Simulation summary

With r2SCAN+rVV10, we obtain for 4H-SiC(0001) (top Si atoms each bonded to one H) after replacing 9.2 H/nm² with Br (surface unit cell of 0.98 nm²) (remark: a rebuilt layer, which a real surface needn't reach; from a provisional projection; on the hexagonally stacked one of this polytype's two terraces) an average Br–Si ICOHP of added Br bonded to 1 Si of -6.87 eV and an ICOBI bond index of the Br–Si bonds, averaged over added Br with Si coordination number 1 of 0.92.